First-principles data

Within r2SCAN, Ta<sub>3</sub>W<sub>3</sub>N<sub>4</sub> [P4mm] (uniaxial strain ε = +2.25% along [001]) (remark: doubtful) is found to have a strain energy of 7.216 meV/atom. TiCr3Al2C2 [P3m1] (+1% uniaxial strain along [11-20]) was studied in MACE-MPA-0 (machine-learned potential), where its volume equals 11.8 Å3/atom. Within r2SCAN, Sr<sub>3</sub>SnZr<sub>2</sub>O<sub>9</sub> [Cmmm] (under 12 GPa pressure) is found to have a CBM effective mass of 0.83 m0. PbSiGe<sub>6</sub> [Amm2] was studied in PBE, where its volume equals 25.6 Å3/atom.